binary-encounter-Bethe (BEB) theory on G0W0 levels//ωB97X-D3(BJ) predicts that gaseous Bi(NH2)2 (name: diamidobismuth) (remark: not checked against measurements) has a Maxwellian EII rate coefficient at kT_e = 2 eV of 9.8e-16 m³/s, a Maxwellian EII rate coefficient at kT_e = 3 eV of 5.2e-15 m³/s, a Maxwellian EII rate coefficient at kT_e = 5 eV of 2.4e-14 m³/s and a Maxwellian EII rate coefficient at kT_e = 10 eV of 9.7e-14 m³/s.
binary-encounter-Bethe (BEB) theory on Hartree-Fock orbitals with an ωB97M-V threshold predicts that gaseous RuMe4 (name: tetramethylruthenium) (remark: not checked against measurements) has a Maxwellian EII rate coefficient at kT_e = 2 eV of 9.5e-16 m³/s, a Maxwellian EII rate coefficient at kT_e = 3 eV of 5.6e-15 m³/s, a Maxwellian EII rate coefficient at kT_e = 5 eV of 3e-14 m³/s and a Maxwellian EII rate coefficient at kT_e = 10 eV of 1.4e-13 m³/s.
binary-encounter-Bethe (BEB) theory on Hartree-Fock orbitals with an ωB97M-V threshold predicts that gaseous Cu(acac)(OH2) (name: (acetylacetonato)(aqua)copper) (remark: not checked against measurements; its ionization threshold is unsure) has a Maxwellian EII rate coefficient at kT_e = 2 eV of 5.8e-16 m³/s and a Maxwellian EII rate coefficient at kT_e = 3 eV of 3.7e-15 m³/s.
binary-encounter-Bethe (BEB) theory on G0W0 levels//ωB97X-D3(BJ) predicts that gaseous Cr(acac)2 (name: bis(acetylacetonato)chromium) (remark: not checked against measurements) has a Maxwellian EII rate coefficient at kT_e = 2 eV of 1.2e-15 m³/s, a Maxwellian EII rate coefficient at kT_e = 3 eV of 8e-15 m³/s, a Maxwellian EII rate coefficient at kT_e = 5 eV of 4.8e-14 m³/s and a Maxwellian EII rate coefficient at kT_e = 10 eV of 2.4e-13 m³/s.
binary-encounter-Bethe (BEB) theory on G0W0 levels//ωB97X-D3(BJ) predicts that gaseous ZrCpBr3 (name: tribromo(cyclopentadienyl)zirconium) (remark: not checked against measurements) has a Maxwellian EII rate coefficient at kT_e = 2 eV of 9.9e-16 m³/s, a Maxwellian EII rate coefficient at kT_e = 3 eV of 7.9e-15 m³/s, a Maxwellian EII rate coefficient at kT_e = 5 eV of 4.8e-14 m³/s and a Maxwellian EII rate coefficient at kT_e = 10 eV of 2.3e-13 m³/s.
binary-encounter-Bethe (BEB) theory on G0W0 levels//ωB97X-D3(BJ) predicts that gaseous NbO (name: niobium monoxide) (remark: not checked against measurements) has a Maxwellian EII rate coefficient at kT_e = 2 eV of 1.1e-15 m³/s, a Maxwellian EII rate coefficient at kT_e = 3 eV of 5.3e-15 m³/s, a Maxwellian EII rate coefficient at kT_e = 5 eV of 2.2e-14 m³/s and a Maxwellian EII rate coefficient at kT_e = 10 eV of 7.8e-14 m³/s.
binary-encounter-Bethe (BEB) theory on G0W0 levels//ωB97X-D3(BJ) gives gaseous NbCl4(NCO) (name: tetrachloro(isocyanato)niobium) (remark: not checked against measurements) a Maxwellian EII rate coefficient at kT_e = 2 eV of 3.4e-16 m³/s, a Maxwellian EII rate coefficient at kT_e = 3 eV of 3.5e-15 m³/s, a Maxwellian EII rate coefficient at kT_e = 5 eV of 2.6e-14 m³/s and a Maxwellian EII rate coefficient at kT_e = 10 eV of 1.5e-13 m³/s.
binary-encounter-Bethe (BEB) theory on G0W0 levels//ωB97X-D3(BJ) gives gaseous pyrazole (remark: not checked against measurements) a Maxwellian EII rate coefficient at kT_e = 2 eV of 3.3e-16 m³/s, a Maxwellian EII rate coefficient at kT_e = 3 eV of 2.4e-15 m³/s, a Maxwellian EII rate coefficient at kT_e = 5 eV of 1.5e-14 m³/s and a Maxwellian EII rate coefficient at kT_e = 10 eV of 7.5e-14 m³/s.
binary-encounter-Bethe (BEB) theory on G0W0 levels//ωB97X-D3(BJ) predicts that gaseous Co(CO)(NO) (name: carbonyl(nitrosyl)cobalt) (remark: not checked against measurements; spin-contaminated) has a Maxwellian EII rate coefficient at kT_e = 2 eV of 4.2e-16 m³/s, a Maxwellian EII rate coefficient at kT_e = 3 eV of 2.6e-15 m³/s, a Maxwellian EII rate coefficient at kT_e = 5 eV of 1.4e-14 m³/s and a Maxwellian EII rate coefficient at kT_e = 10 eV of 6.6e-14 m³/s.
binary-encounter-Bethe (BEB) theory on G0W0 levels//ωB97X-D3(BJ) gives gaseous TiCl(OH)3 (name: chlorotrihydroxotitanium) (remark: not checked against measurements) a Maxwellian EII rate coefficient at kT_e = 2 eV of 2.1e-16 m³/s, a Maxwellian EII rate coefficient at kT_e = 3 eV of 2.1e-15 m³/s, a Maxwellian EII rate coefficient at kT_e = 5 eV of 1.5e-14 m³/s and a Maxwellian EII rate coefficient at kT_e = 10 eV of 8.4e-14 m³/s.
binary-encounter-Bethe (BEB) theory on G0W0 levels//ωB97X-D3(BJ) gives gaseous Nb(iPr)Cl4 (name: tetrachloro(isopropyl)niobium) (remark: not checked against measurements) a Maxwellian EII rate coefficient at kT_e = 2 eV of 5.3e-16 m³/s, a Maxwellian EII rate coefficient at kT_e = 3 eV of 5e-15 m³/s, a Maxwellian EII rate coefficient at kT_e = 5 eV of 3.6e-14 m³/s and a Maxwellian EII rate coefficient at kT_e = 10 eV of 1.9e-13 m³/s.
binary-encounter-Bethe (BEB) theory on G0W0 levels//ωB97X-D3(BJ) gives gaseous GaMe2(NCO) (name: (isocyanato)dimethylgallium) (remark: not checked against measurements) a Maxwellian EII rate coefficient at kT_e = 2 eV of 2.3e-16 m³/s, a Maxwellian EII rate coefficient at kT_e = 3 eV of 2.1e-15 m³/s, a Maxwellian EII rate coefficient at kT_e = 5 eV of 1.5e-14 m³/s and a Maxwellian EII rate coefficient at kT_e = 10 eV of 8.8e-14 m³/s.